Calculated properties

Compound; Case; Method; Remark; Rice-Wang change in the work of separation per solute atom (negative if embrittling) (solute left where the cleavage finds it) [eV]
Sc at the Σ13 (431)[-111] symmetric tilt grain boundary in bcc Mo; one solute atom per 1.01 nm²; RPBE; only its sign in r2SCAN was checked against measurements; -0.33